Simulation summary

Formula  System  Method  d(O-Ga) of the new bond, product [angstrom]  d(H-N) of the new bond, product [angstrom]
clean GaN(10-10)  reaction H2O(g) → OH* + H* (dissociative adsorption; OH goes to the Ga atom and H to the N atom) at two top atoms that surface each other across a trough (bare Ga and bare N), 1.32 nm² cell  r2SCAN+rVV10  1.83  1.03